monoclinic Rb4HfO4 (P2_1/c) by DFT (r2SCAN) → ρ 4.73 g/cm3, signed distance to the hull of all other phases (positive above) -73 meV per atom, cohesive energy 4.53 eV/atom
tetragonal YPt7Si2 (I4/mmm) by r2SCAN+rVV10 → ρ 15.66 g/cm3, signed distance to the hull of all other phases (positive above) 0 meV per atom, cohesive energy 6.55 eV/atom, electronic DOS g(EF) 0.27 per eV per atom